Simulation summary

Q: What does DFT-PBEsol give for CuPtF$_6$ (copper platinum fluoride) (R-3)?
A: The electronic density of states near the Fermi level (within about 0.2 eV) is 0.683 states/eV per atom, the spin polarisation of the electronic states near the Fermi level is -99.87 % and the maximum site-projected spin moment is 0.660 μ_B.

Task: estimate the DFT-r2SCAN result for La2Pt2Hg (Immm) (remark: doubtful: it relaxed to a cell whose proportions differ from the given one's by over 8%).
Answer: electronic density of states near the Fermi level (within about 0.2 eV) 0.551 states/eV per atom, G$_{VRH}$ 22.71 GPa, modulus of elasticity (Hill average) 62.53 GPa, polycrystalline Poisson's ratio ν (Hill average) 0.377, longitudinal wave speed c$_L$ in a polycrystal 3.125 km/s and polycrystalline transverse sound velocity 1.390 km/s

Q: What does rev-vdW-DF2 give for intermetallic VRu$_2$ (Immm) (under biaxial strain of -0.8% in the (100) plane)?
A: The electronic density of states near the Fermi level (within about 0.2 eV) is 1.385 states/eV per atom and the Fermi-surface average of v$_F$ is 3.351 10⁵ m/s.

Task: estimate the HISS result for TiTaSi (titanium tantalum silicide) (P4/nmm).
Answer: electronic density of states near the Fermi level (within about 0.2 eV) 0.396 states/eV per atom

Task: estimate the DFT-HSE06 result for niobium phosphide (Pnma).
Answer: electronic density of states near the Fermi level (within about 0.2 eV) 0.306 states/eV per atom

Q: What does HISS give for La5In (P4/mmm)?
A: The electronic density of states near the Fermi level (within about 0.2 eV) is 1.235 states/eV per atom.

Q: What does optB88-vdW+U give for Sr$_6$AlFeO$_2$ (strontium aluminum iron oxide) (Fm-3m) (uniaxial strain ∥ [111]: -1%)?
A: The electronic density of states near the Fermi level (within about 0.2 eV) is 1.216 states/eV per atom, the spin polarisation of the electronic states near the Fermi level is -62.54 % and the maximum site-projected spin moment is 3.554 μ_B.

Q: What does DFT-r2SCAN give for Au4SnSiBi4 (Pm) (+1.5% biaxial strain in the (001) plane)?
A: The electronic density of states near the Fermi level (within about 0.2 eV) is 0.355 states/eV per atom and the ⟨σ$_∥$⟩ (tension positive) is 0.683 GPa.

Q: What does DFT-PBEsol give for Al$_2$TaC$_3$ (aluminum tantalum carbide) (P-3m1) (under biaxial strain of +2% in the (10-10) plane)?
A: The electronic density of states near the Fermi level (within about 0.2 eV) is 0.291 states/eV per atom, the E$_{strain}$ is 10.98 meV atom⁻¹ and the ⟨σ$_∥$⟩ (tension positive) is 8.498 GPa.

Task: estimate the DFT-HSE06 result for Ta3NbW2Cu2 (Pmm2).
Answer: electronic density of states near the Fermi level (within about 0.2 eV) 0.752 states/eV per atom

Task: estimate the DFT-HSE06 result for antiperovskite La3InO (Pm-3m) (+0.75% uniaxial strain along [110]).
Answer: electronic density of states near the Fermi level (within about 0.2 eV) 0.482 states/eV per atom, E$_{strain}$ 0.412 meV atom⁻¹ and tension-positive uniaxial stress 0.708 GPa

Task: estimate the rSCAN result for CdSnTe$_2$ (cadmium tin telluride) (R-3m) (fixed MgSnTe$_2$ cell).
Answer: electronic density of states near the Fermi level (within about 0.2 eV) 0.224 states/eV per atom and Fermi-surface average of v$_F$ 5.895 10⁵ m/s

Q: What does DFT-HSE06 give for LaYSbTe (R3m)?
A: The electronic density of states near the Fermi level (within about 0.2 eV) is 0.357 states/eV per atom and the Fermi-surface average of v$_F$ is 7.328 10⁵ m/s.

Q: What does HSEsol give for Si$_4$C$_3$Ge (P-43m)?
A: The electronic density of states near the Fermi level (within about 0.2 eV) is 0.064 states/eV per atom.

Task: estimate the DFT-r2SCAN result for In$_3$AlN$_3$P (P3m1).
Answer: electronic density of states near the Fermi level (within about 0.2 eV) 0.075 states/eV per atom

Task: estimate the DFT (LDA) result for MnIn (P6/mmm) (-2% uniaxial strain along [11-20]).
Answer: electronic density of states near the Fermi level (within about 0.2 eV) 1.180 states/eV per atom, spin polarisation of the electronic states near the Fermi level -59.42 % and maximum site-projected spin moment 3.163 μ_B

Q: What does DFT-HSE06 give for TiGe (titanium germanide) (P6$_3$/mmc)?
A: The electronic density of states near the Fermi level (within about 0.2 eV) is 0.288 states/eV per atom and the Fermi-surface average of v$_F$ is 4.195 10⁵ m/s.

Task: estimate the SCAN result for Mo4VRu (P4/mmm) (on the lattice of Nb4VRu).
Answer: electronic density of states near the Fermi level (within about 0.2 eV) 0.909 states/eV per atom

Q: What does AM05 give for Ti2NbSn (Ama2) (on the lattice of Ti2VSn) (remark: doubtful: the average over energy may be far from the value at the Fermi level itself, and can even change the other way)?
A: The electronic density of states near the Fermi level (within about 0.2 eV) is 1.454 states/eV per atom.

Task: estimate the HSE12s result for CuGeSbTe (R3m) (fixed CuGeAsTe cell).
Answer: electronic density of states near the Fermi level (within about 0.2 eV) 0.086 states/eV per atom

Task: estimate the revTPSS result for intermetallic Nb$_3$Mo$_2$Pd (P4/mmm).
Answer: electronic density of states near the Fermi level (within about 0.2 eV) 0.914 states/eV per atom

Q: What does HISS give for tetragonal yttrium dicarbide (under biaxial strain of +2% in the (001) plane)?
A: The electronic density of states near the Fermi level (within about 0.2 eV) is 0.220 states/eV per atom, the Fermi-surface average of v$_F$ is 10.72 10⁵ m/s, the E$_{strain}$ is 8.634 meV atom⁻¹ and the ⟨σ$_∥$⟩ (tension positive) is 4.846 GPa.

Task: estimate the WC result for nickel disilicide (Fm-3m) (under biaxial strain of +2% in the (001) plane).
Answer: electronic density of states near the Fermi level (within about 0.2 eV) 0.297 states/eV per atom and Fermi-surface average of v$_F$ 6.588 10⁵ m/s

Q: What does DFT-HSE06 give for Zr3Bi2 (R-3m)?
A: The electronic density of states near the Fermi level (within about 0.2 eV) is 0.610 states/eV per atom.

Task: estimate the DFT-PBEsol result for ordered Cd$_{0.5}$Zn$_{0.5}$GeBi$_2$ (I-4).
Answer: electronic density of states near the Fermi level (within about 0.2 eV) 0.132 states/eV per atom

Task: estimate the WC result for intermetallic Cu$_2$Ag$_2$Zn (I4/mmm) (fixed Pd$_2$Ag$_2$Zn cell).
Answer: electronic density of states near the Fermi level (within about 0.2 eV) 0.302 states/eV per atom

Task: estimate the SG4 result for TiZn$_5$Sb (titanium zinc antimonide) (P4/mmm).
Answer: electronic density of states near the Fermi level (within about 0.2 eV) 0.545 states/eV per atom

Q: What does TPSS give for intermetallic Hf$_4$IrAu (P4/mmm) (uniaxial strain ∥ [001]: +1%)?
A: The electronic density of states near the Fermi level (within about 0.2 eV) is 0.505 states/eV per atom.

Task: estimate the optB86b-vdW result for Mn$_2$FeSi (manganese iron silicide) (Pmmm) (remark: doubtful).
Answer: electronic density of states near the Fermi level (within about 0.2 eV) 0.840 states/eV per atom, Fermi-surface average of v$_F$ 1.780 10⁵ m/s, spin polarisation of the electronic states near the Fermi level 74.50 % and maximum site-projected spin moment 2.215 μ_B

Q: What does DFT-HSE06 give for Hf$_2$ZrCN$_2$ (P3m1) (uniaxial strain ∥ [11-20]: +1.5%)?
A: The electronic density of states near the Fermi level (within about 0.2 eV) is 0.225 states/eV per atom, the E$_{strain}$ is 3.820 meV atom⁻¹ and the tension-positive uniaxial stress is 6.393 GPa.

Q: What does DFT-HSE06 give for PtCu2Al4 (Cmmm)?
A: The electronic density of states near the Fermi level (within about 0.2 eV) is 0.150 states/eV per atom.

Q: What does DFT-r2SCAN give for Pd$_5$CdAs (palladium cadmium arsenide) (P4/mmm)?
A: The electronic density of states near the Fermi level (within about 0.2 eV) is 0.306 states/eV per atom.